Calculated properties

Ba₃CaBi₂O₉ [P3̄m1], electrons | r²SCAN + spin-orbit coupling (remark: The undoped crystal's own electrons and holes change the coefficient by 10 μV/K or more up to 10¹⁸ per cm³ at 600 K and up to 10¹⁹ at 900 K, and the second set's often at heavier doping and lower temperature too. Those values hang on the gap, and on giving electrons and holes the same relaxation time. r2SCAN usually makes a gap too narrow. HSE06 gives these bands a gap of 1.38 eV) | Seebeck coefficient α for a doping density of 1e+18/cm³ at 300 K -311 uV/K | Seebeck coefficient α for a doping density of 1e+19/cm³ at 300 K -135 uV/K | Seebeck coefficient α for a doping density of 1e+20/cm³ at 300 K -38 uV/K
SrCaVF₆ [P3̄1c], 300 K | r²SCAN+U | phonon frequency below which 50% of the heat is carried for a grain size of 100 nm 52 cm⁻¹ | phonon frequency below which 90% of the heat is carried for a grain size of 100 nm 150 cm⁻¹